Computed values

[GGA-PBE] CuNb in P-6m2: energy of formation = 0.24 eV per atom
[WC] Ca2TiSnO6 in P4/mmm (remark: doubtful: it includes the strain energy of another functional's geometry): energy of formation = -2.66 eV per atom
[PW91] Ba2O6ScTa in P4/mmm, P4/mmm ordering, 67% unlike pairs: energy of formation = -3.44 eV per atom
[MACE-MPA-0 (machine-learned potential)] NaO6YZr2 in Amm2, initial space group Amm2: energy of formation = -3.19 eV per atom
[MACE-MPA-0 (machine-learned potential)] HgMg2S3 in P3m1: energy of formation = -0.98 eV per atom
[PBE+U] V3FeO4F4 in Ama2: energy of formation = -2.65 eV per atom
[GGA-PBEsol] Co3Ga2Mn3N2 in Pmmm: energy of formation = -0.35 eV per atom
[r2SCAN+rVV10] OPb in Cmce (remark: doubtful): energy of formation = -1.34 eV per atom [experiment: OPb (litharge, tetragonal, B10 type, P4/nmm): formation enthalpy -219.2 kJ/mol, or -1.136 eV/atom (298 K)]
[LDA] Pb2Se3Sn in P-3m1: energy of formation = -0.51 eV per atom
[r²SCAN] Al9NbTa2 in C2/m: energy of formation = -0.41 eV per atom
[GGA-PBEsol] AuH2NaO2 in Pm: energy of formation = -0.70 eV per atom
[GGA-PBE] CdMn2O4Zn in P4/mmm (remark: not the ground state): energy of formation = -1.15 eV per atom